Simulation summary

r2SCAN+D4, with independent particles predicts that 1T-titanium(IV) selenide (space group P-3m1, trigonal) has a k_film(248 nm) of 2.27 and an index of refraction of the film at 248 nm of 1.74.
HSE06 hybrid DFT gives Sr3Ag2O5 (space group I-4m2, tetragonal) a theoretical electronic band gap of 0.00 eV.
the Boltzmann equation for a metal (r2SCAN, scaled by Ziman's formula, with PBEsol's spin-orbit correction) predicts that Ti2PbSi3 (space group Pmmn, orthorhombic) has a ρ_ph(77 K) from Ziman's formula (r2SCAN, with any SOC correction) of 8.93 uOhm cm.
r2SCAN meta-GGA gives the (331) surface of half-Heusler MgNiSb (space group F-43m) (no spin) an E_surf of 1.13 J/m^2.
r2SCANh predicts that Hf2TiO6 (space group Pbcn, orthorhombic) has a mean atomic volume of 11.4 Å³ per atom.
r2SCAN meta-GGA gives S4N2 (tetrasulphur dinitride) (space group P42nm, tetragonal) a magnetization M of 0.00 μ_B/atom.
Meep, on r2SCAN+rVV10 predicts that Mg6NiTe2 (space group P-62m, hexagonal) has an extinction ratio of the wire-grid polariser at a wavelength of 365 nm of 25.8 dB and a 365 nm transmittance as a wire-grid polarizer of 66 %.
HSE06, on the structure from r2SCAN+U predicts that TlMnF4 (space group C2/c, monoclinic) has a high-frequency dielectric constant of 3.02.